Simulation summary

Compound & Symmetry & System & Method & Remark & Surface energy γ [J m⁻²] \\
\hline
germanium(IV) oxide (GeO2) & Pnma & (100)-oriented surface, 9.7 Å thin film & PBEsol & - & 1.15 \\
AlAuTi & P-6m2 & (11-20)-oriented surface, 10.9 Å thin film & r2SCAN & - & 1.79 \\
AlLa2Si & Amm2 & (010)-oriented surface, 4.5 Å thin film & PBEsol+SOC & - & 1.17 \\
HoPO4 & I41/amd & (110) surface, 9.8 Å film & PBEsol & - & 0.66 \\
Zn2CaSi2 & I4/mmm & (100)-oriented surface, 6.3 Å thin film & PBEsol & - & 1.01 \\
RuRh2NiAl4 & P4mm & (110) surface, 6.3 Å film & r2SCAN & - & 2.11 \\
Mo3RuCo2Si3 & P3m1 & (11-20) surface, 7.9 Å film & HSE06 & doubtful: it includes the strain energy of another functional's geometry & 2.29 \\
Ir2PdGa3 & P4/mmm & (110) surface, 6.2 Å film & r2SCAN & - & 1.54 \\